| Crystal | Case | Method | Remark | Result |
|---|---|---|---|---|
| non-ferroelectric orthorhombic HfO₂ with Pbcn symmetry | under no external stress | DFT-LDA | - | pseudocubic short-axis length 4.881 Å; intermediate-length cell edge in the pseudocubic setting 5.148 Å; longest pseudocubic lattice parameter 5.647 Å |
| Si–N bond scission in Si(NH₂)₃-NHBH₂, a molecular model of SiBN, via acidic hydrolysis with H₃O⁺ in water | associative pathway, 3 additional explicit waters, etchant concentration 1 mol/L | LC-ωPBE-D3(BJ)/SMD//B3LYP-D4 | this method missed its lab check | relative Gibbs energy of intermediate 3 (adduct, 25 °C, separated reactants = 0) -107.4 kJ/mol; Gibbs energy of the fourth transition state relative to the separated reactants (Si-N breaks and 3 H transfers, 25 °C) 7.1 kJ/mol; Gibbs free energy change from the separated reactants to the product complex at 25 °C -124.7 kJ/mol |